formula, symmetry, method, shear modulus (Hill average) [GPa], Young's modulus (Hill average) [GPa], elastic constant C11 [GPa], elastic constant C12 [GPa], elastic constant C13 [GPa], elastic constant C33 [GPa]
SnSi7, P-4m2, GFN1-xTB (tight binding), 38.95, 100.8, 140.9, 39.58, 62.74, 123.2